Task: estimate the r²SCAN result for Ti5Ni2Be11 (R-3m).
Answer: volumetric mass density 3.93 g/cc, cohesive energy (E$_{coh}$) 4.42 eV per atom and total density of states (TDOS) at E$_F$ 0.67 per eV per atom

Q: What does r2SCAN+U give for VMnCs$_2$F$_6$ (P4/mmm, tetragonal)?
A: The volumetric mass density is 5.05 g/cc and the E$_{compound}$ − E$_{competing}$ phases is 1 meV/atom.

Task: estimate the r²SCAN result for SnTa$_5$Si$_2$ (I4/mcm, tetragonal).
Answer: volumetric mass density 13.29 g/cc, E$_{compound}$ − E$_{competing}$ phases 18 meV/atom, cohesive energy (E$_{coh}$) 7.00 eV per atom and total density of states (TDOS) at E$_F$ 0.42 per eV per atom

Task: estimate the r²SCAN result for NaKO (Fddd, orthorhombic).
Answer: volumetric mass density 2.43 g/cc and cohesive energy (E$_{coh}$) 2.80 eV per atom

Q: What does r²SCAN give for lanthanum orthovanadate (P6$_2$22, hexagonal)?
A: The volumetric mass density is 3.93 g/cc, the E$_{compound}$ − E$_{competing}$ phases is 68 meV/atom and the cohesive energy (E$_{coh}$) is 6.55 eV per atom.

Task: estimate the GGA-PBEsol result for CoY$_2$Lu (Pnma, orthorhombic).
Answer: volumetric mass density 7.14 g/cc and total density of states (TDOS) at E$_F$ 1.06 per eV per atom

Task: estimate the r²SCAN result for cubic perovskite HgCsF$_3$.
Answer: volumetric mass density 6.72 g/cc, E$_{compound}$ − E$_{competing}$ phases -21 meV/atom and cohesive energy (E$_{coh}$) 2.96 eV per atom

Q: What does r²SCAN give for NiCrP$_2$ (P2$_1$/m, monoclinic)?
A: The volumetric mass density is 5.87 g/cc, the cohesive energy (E$_{coh}$) is 4.19 eV per atom and the total density of states (TDOS) at E$_F$ is 0.424 per eV per atom.

When InAs (cubic, F-43m) is measured, the density is 5.667 g/cm³ (300 K). When InAs (zinc blende, F-43m) is measured, the cohesive energy is 549 kJ/mol, or 2.85 eV per atom.
Q: What does GGA-PBE give for indium(III) arsenide (P6$_3$/mmc, hexagonal)?
A: The volumetric mass density is 6.53 g/cc, the E$_{compound}$ − E$_{competing}$ phases is 242 meV/atom, the cohesive energy (E$_{coh}$) is 2.64 eV per atom and the total density of states (TDOS) at E$_F$ is 0.43 per eV per atom.

Q: What does r²SCAN give for ZnCsAsSe$_4$ (I222, orthorhombic)?
A: The volumetric mass density is 3.96 g/cc and the cohesive energy (E$_{coh}$) is 2.80 eV per atom.

Task: estimate the r²SCAN result for Ba$_2$TlSbO$_6$ (Fm$\bar{3}$m, cubic).
Answer: volumetric mass density 7.76 g/cc, E$_{compound}$ − E$_{competing}$ phases -56 meV/atom and cohesive energy (E$_{coh}$) 4.68 eV per atom

Task: estimate the r2SCAN+U result for Co$_4$CuO$_5$ (P$\bar{1}$, triclinic).
Answer: volumetric mass density 6.45 g/cc and E$_{compound}$ − E$_{competing}$ phases 39 meV/atom

Q: What does r2SCAN+U+rVV10 give for Mn$_2$NaKO$_4$ (Pm, monoclinic)?
A: The volumetric mass density is 4.05 g/cc and the E$_{compound}$ − E$_{competing}$ phases is 40 meV/atom.

Q: What does r²SCAN give for Be$_6$B$_2$O$_9$ (P1, triclinic)?
A: The volumetric mass density is 3.10 g/cc, the E$_{compound}$ − E$_{competing}$ phases is 26 meV/atom and the cohesive energy (E$_{coh}$) is 6.41 eV per atom.

Experimentally, CoF2 (P42/mnm) has a density of 4.46 g/cm³ (298 K).
Task: estimate the r2SCAN+U result for cobalt difluoride (P$\bar{3}$m1, trigonal).
Answer: volumetric mass density 4.62 g/cc

Q: What does GGA-PBE give for RuErSi (Pnma, orthorhombic)?
A: The volumetric mass density is 9.29 g/cc, the E$_{compound}$ − E$_{competing}$ phases is -29 meV/atom and the total density of states (TDOS) at E$_F$ is 0.77 per eV per atom.